DFT results

Compound & Space group & System & Functional & Remark & Result \\
\hline
Y2AsSb & R-3m & - & LDA & - & density of states within about 0.2 eV of the Fermi level 0.150 states/eV per atom \\
Mo3Se4 & R-3m & - & rVV10 & not the ground state & density of states within about 0.2 eV of the Fermi level 0.476 states/eV per atom; spin polarisation near the Fermi level -57.48 %; shear modulus (Hill average) 21.71 GPa; Young's modulus (Hill average) 57.31 GPa; elastic constant C11 94.09 GPa; elastic constant C12 34.57 GPa \\
AlFe2Si & Fm-3m & - & PBEsol & - & density of states within about 0.2 eV of the Fermi level 0.841 states/eV per atom; mean Fermi velocity 3.218 10⁵ m/s \\
WAlO4 & Cmmm & -0.75% axial strain in the [010] direction & vdW-DF-cx & - & density of states within about 0.2 eV of the Fermi level 0.217 states/eV per atom \\
Mn3Ir & P63/mmc & - & PBEsol & - & density of states within about 0.2 eV of the Fermi level 1.070 states/eV per atom \\
Ca2Au5Al2 & P4/mmm & - & HSE06 & doubtful & density of states within about 0.2 eV of the Fermi level 0.269 states/eV per atom \\
Sr2PtLi & R3m & lattice parameters set to Sr2PtZn values & PBEsol & - & density of states within about 0.2 eV of the Fermi level 0.657 states/eV per atom \\
CoNiCu & P3m1 & at 8 GPa & rSCAN & - & density of states within about 0.2 eV of the Fermi level 0.917 states/eV per atom; mean Fermi velocity 3.512 10⁵ m/s; spin polarisation near the Fermi level -69.39 %; largest spin moment on one atom 1.916 μB \\
Ta4Mo & R-3m & - & LDA & - & density of states within about 0.2 eV of the Fermi level 1.080 states/eV per atom \\
LaAgIn4Ga2 & P4/mmm & - & r²SCAN & - & density of states within about 0.2 eV of the Fermi level 0.270 states/eV per atom \\
MnNiGa & P63/mmc & - & PBEsol & - & density of states within about 0.2 eV of the Fermi level 0.572 states/eV per atom; spin polarisation near the Fermi level -30.59 %; largest spin moment on one atom 2.909 μB; magnetocrystalline anisotropy (positive for an easy axis) -0.024 meV/atom; magnetocrystalline anisotropy per volume (positive for an easy axis) -0.320 MJ/m³; orbital moment of the most magnetic element 0.007 μB \\
Mg4Sn3 & Immm & at 1.5 GPa & LDA & - & density of states within about 0.2 eV of the Fermi level 0.367 states/eV per atom \\